With transition-state theory on ωB97M-V//r²SCAN+rVV10, we obtain for (cyclopentadienyl)tris(dimethylamido)hafnium adsorbed on m-HfO₂(1̄11) with surface hydroxyls present as bridging OH (2.3 nm⁻²) and terminal OH (2.3 nm⁻²) (in-plane cell area 1.31 nm²) (remark: not checked against measurements) a Arrhenius activation energy of molecular desorption (250 °C) of 1.47 eV, a log10 of the rate constant of molecular desorption in s⁻¹ (150 °C) of 4.5, a log10 of the rate constant of molecular desorption in s⁻¹ (250 °C) of 7.9, a log10 of the rate constant of molecular desorption in s⁻¹ (350 °C) of 10.1 and a log10 of the rate constant of molecular desorption in s⁻¹ (450 °C) of 11.8.